Calculated properties

(101) face of alpha-cristobalite SiO2 carrying 4.9 hydroxyls per square nanometre as single silanols, O atom (in Cl3H2Hf2O3; bonded to 2 Hf) of the adsorbed product of the step Hf-O-H* + HfCl4 → Hf-O-HfCl3* + HCl (earlier: HfCl4 binds at O-H and loses Cl as HCl, then H2O replaces the grafted group's Cl with OH, releasing HCl (three times)), adsorbate coverage of 0.61 per nm² | HSE06 ΔSCF on r2SCAN+rVV10 geometries (remark: its lab check passed, but had no case like this; the product may have lower forms) | BE(O 1s) relative to E_vac of the surface prior to adsorption (single-line experimental calibration) 536.42 eV | O 1s binding energy shift relative to the substrate peak -1.53 eV
hydroxylated m-HfO2(-111) with terminal and bridging OH coverages of 2.3 and 2.3 nm⁻², surface O atom (bonded to 3 Hf, and to W of the adsorbate; 1.1 Å below the adsorbate-free surface's top heavy atom) beside intact adsorbed WF6, adsorbate coverage of 0.76 per nm² | PBEsol ΔSCF on r2SCAN+rVV10 geometries (remark: its lab check passed, but had no case like this) | BE(O 1s) relative to E_vac of the surface prior to adsorption (single-line experimental calibration) 536.11 eV | O 1s binding energy shift relative to the substrate peak 0.76 eV
amorphous Al2O3 with 7.2 F per nm², surface O atom (bonded to 2 Al, and to Hf of the adsorbate; 2.1 Å below the adsorbate-free surface's top heavy atom) beside intact adsorbed HfCl4, coverage 0.90 per nm² | r2SCAN ΔSCF on r2SCAN+rVV10 geometries (remark: its lab check passed, but had no case like this; one small patch, and a learned potential made the glass; the surface is metastable, as it has a lower form; at best metastable, as a reacted form is lower) | BE(O 1s) relative to E_vac of the surface prior to adsorption (single-line experimental calibration) 537.54 eV | O 1s binding energy shift relative to the substrate peak -0.18 eV | ΔBE_initial(O 1s) vs. substrate peak -0.08 eV | screening component of the substrate-referenced oxygen 1s binding-energy shift -0.10 eV
hydroxylated rutile SnO2(110), with 4.7 terminal OH and 4.7 bridging OH per nm², surface O atom (bonded to Sn, and to Si of the adsorbate; accepting an H bond from O; level with the adsorbate-free surface's top heavy atom) beside the adsorbed product of the step O-H* + SiMe3(NMe2) → O-SiMe3* + HNMe2, adsorbate coverage of 0.78 per nm² | PBEsol ΔSCF on r2SCAN+rVV10 geometries (remark: its lab check passed, but had no case like this; the product may have lower forms) | BE(O 1s) relative to E_vac of the surface prior to adsorption (single-line experimental calibration) 535.71 eV | O 1s binding energy shift relative to the substrate peak -0.23 eV
adsorbate-free Mo(110), O atom (bonded to 3 Mo of the surface) of the adsorbed product of the step OMe* → O* + CH3* (earlier: OMe is adsorbed alone), adsorbate coverage of 0.89 per nm² | RPBE ΔSCF on r2SCAN+rVV10 geometries (remark: the product may have lower forms) | O 1s binding energy (referenced to the Fermi level, calibrated to one measured line) 530.34 eV
(2×1)-reconstructed Si(100) surface with each dimer atom capped by one H, O atom (in CO2; bonded to C, and to Si of the surface) of reacted CO2 (inserted into a surface Si-Si bond), adsorbate coverage of 0.85 per nm² | HSE06 ΔSCF on r2SCAN+rVV10 geometries (remark: other products may be lower) | BE(O 1s) relative to E_vac of the surface prior to adsorption (single-line experimental calibration) 536.71 eV
pristine (-111) facet of m-ZrO2, surface O atom (bonded to 2 Zr, and to Si of the adsorbate; 0.2 Å above the adsorbate-free surface's top heavy atom) beside reacted Si2Cl6 (split into Cl4Si2 (on O and Zr) and 2 × Cl (on Zr)), adsorbate coverage of 0.75 per nm² | HSE06 ΔSCF on r2SCAN+rVV10 geometries (remark: its lab check passed, but had no case like this; other products may be lower) | BE(O 1s) relative to E_vac of the surface prior to adsorption (single-line experimental calibration) 536.58 eV | O 1s binding energy shift relative to the substrate peak 1.41 eV
gaseous dicarbonyl(cyclopentadienyl)cobalt (CoCp(CO)2), O atom (bonded to C; one of 2 alike), isolated molecular species | r2SCAN ΔSCF on r2SCAN+rVV10 geometries | oxygen 1s ionisation energy referred to the vacuum level and calibrated against one measured line 539.02 eV | EB(O 1s) − EB(O 1s of O bonded to 2 H in gas-phase H2O) -0.88 eV | O 1s initial-state shift vs. O bound to 2 H in H2O(g) 1.57 eV | final-state relaxation contribution to the O 1s chemical shift from oxygen bonded to 2 hydrogen atoms in the free H2O molecule -2.45 eV